DFT results

wurtzite GaN [P63mc], Be on Ga's site next to Mn on Ga's site, charge -1, spin 2, about Cs symmetry, nucleus: Ga with 4 N at 1.95 to 1.96 Å, 3.18 Å from the atom with the most spin by hybrid DFT (HSE06) → quadrupole coupling eQVzz/h of ⁶⁹Ga 2.85 MHz, field-gradient asymmetry η 0.48, net spin on the atom (in its Voronoi cell) 0.002 electrons, net s spin on the atom (in its PAW sphere) 0.002 electrons, net p spin on the atom (in its PAW sphere) 0.001 electrons, net d spin on the atom (in its PAW sphere) -0.001 electrons